DFT results

compound  space group  system  method  remark  result  experimental value
cubic BaSrTiNbO₆  F4̄3m, cubic  -  SevenNet-l3i5 (machine-learned potential)  -  enthalpy of formation -2.94 eV atom⁻¹  -
tetragonal GeSc₂Se₄  I4̄m2, tetragonal  -  LDA  doubtful: the gap is so narrow that the bands may be inverted  CBM effective mass 0.38 m_0  -
orthorhombic Li₂VSe₂  Fmm2, orthorhombic  biaxially strained by -2% in the (001) plane  PET-OMat-S (machine-learned potential)  -  average volume per atom 20.1 Å³/atom  -
Ge₂Sc₂S₅  -  atomically thin sheet  HSE  -  calculated bandgap energy 1.45 eV  -
monoclinic Ni₂Cu₃  C2/m, monoclinic  biaxially strained by -1.5% in the (001) plane  r²SCAN  -  longest Cu–neighbour distance in the first coordination sphere 2.541 Å; lattice strain perpendicular to the (001) planes 1.669 %  -
Mn2Fe3Ni7  Fmmm  -0.5% biaxial strain in the (001) plane  MACE-MPA-0 (machine-learned potential)  -  average volume per atom 11.3 Å³/atom  -
orthorhombic Ga₃Al₃P₄As₂  Pmm2, orthorhombic  under uniaxial strain of -1% in the [010] direction  GGA-PBEsol  -  elastic strain energy 0.825 meV atom⁻¹; σ (uniaxial, tension positive) -1.236 GPa  -
orthorhombic Nb₃WO₈  Cmmm, orthorhombic  -  CHGNet 0.3.0 (machine-learned potential)  doubtful: it relaxed to a cell whose proportions differ from the given one's by over 8%  bulk elastic modulus 178 GPa  -
monoclinic InBeN  P2₁/c, monoclinic  using the LiBeN cell parameters  GGA-PBEsol  -  average nearest-neighbor distance 1.723 Å; mean bond length between the In site and its 11 nearest neighbours 2.436 Å  -
orthorhombic Fe₂PtPd  Pmm2, orthorhombic  using the Fe₂PtNi cell parameters  PW91  -  density of states within about 0.4 eV of the Fermi energy 0.824 states/eV per atom; spin polarisation of the electronic states near the Fermi level -24.05 %; highest spin magnetic moment among all atomic sites 2.905 μB  -
monoclinic HfPtS₂Se₂  C2/m, monoclinic  -  GGA-PBE  doubtful: it includes the strain energy of another functional's geometry  enthalpy of formation -0.88 eV atom⁻¹  -
wurtzite mercury telluride  -  -  r²SCAN  -  lowest zone-centre optic mode frequency (negative when imaginary) 20.84 cm-1  -
cubic Ba₂ZrSnO₆  Fm3̄m, cubic  at 8 gigapascals  GGA-PBEsol  -  average volume per atom 13.6 Å³/atom  -
rhombohedral ZnBi₂TiO₆  R3, rhombohedral  -  GGA-PBEsol  -  enthalpy of formation -1.90 eV atom⁻¹  -
TaNb3C4  Pmmm  +3% uniaxial strain along [001]  GGA-PBEsol  -  density of states within about 0.2 eV of the Fermi energy 0.341 states/eV per atom; elastic strain energy 13.34 meV atom⁻¹; σ (uniaxial, tension positive) 13.24 GPa  -
rhombohedral RbLaF₄  R3̄m, rhombohedral  biaxially strained by +1.6% in the (0001) plane  LDA  doubtful  CBM effective mass 0.53 m_0  -
orthorhombic ordered Sn₀.₅Ge₀.₅O₂  Cmmm, orthorhombic  under uniaxial strain of -0.8% in the [100] direction  PET-MAD-S 1.6+D3(BJ) (machine-learned potential)  -  elastic strain energy 0.817 meV atom⁻¹; σ (uniaxial, tension positive) -3.105 GPa  -
hexagonal LaAuO₂  P6̄m2, hexagonal  -  RPBE  -  total DOS at the Fermi energy 0.272 states/eV per atom; ⟨v_F⟩ 3.044 10⁵ m/s  -
monoclinic In₂AlPAs₂  Cm, monoclinic  at 8 gigapascals  HSE06@PBE  -  calculated bandgap energy 1.83 eV  -
rhombohedral magnesium germanium nitride (MgGeN₂)  R3m, rhombohedral  biaxially strained by +0.8% in the (0001) plane  GGA-PBEsol  -  elastic strain energy 1.459 meV atom⁻¹; direction-averaged in-plane stress σ_ip (positive for tension) 2.564 GPa  -
antifluorite lithium telluride  -  at 6 gigapascals  GGA-PBEsol  -  cell parameter a 6.112 Å; calculated density 4.115 g/cm^3; average nearest-neighbor distance 2.647 Å; shortest Li–X distance (X in the first shell) 2.647 Å; longest Li–neighbour distance in the first coordination sphere 2.647 Å; relative change in volume ΔV/V_0 -14.79 %  Li2Te (antifluorite, Fm-3m) at ambient pressure: a = 6.517 Å; Li2Te (fluorite, Fm-3m) at ambient pressure: density = 3.39 g/cm³ (X-ray)
orthorhombic Bi₂TiFeO₆  Amm2, orthorhombic  biaxially strained by -3% in the (001) plane  GGA-PBE  -  net magnetization 0.40 μ_B/atom  -
tetragonal RbCuMnS₂  I4̄m2, tetragonal  -  GGA-PBE  -  average volume per atom 22.1 Å³/atom  -
hexagonal Ba₃SeTe₂  P6̄m2, hexagonal  using the Pb₃SeTe₂ cell parameters  GGA-PBEsol  -  G_VRH 18.01 GPa; isotropic Young's modulus in the Voigt–Reuss–Hill (VRH) scheme 50.21 GPa; C11 83.85 GPa; C12 75.55 GPa; C13 71.97 GPa  -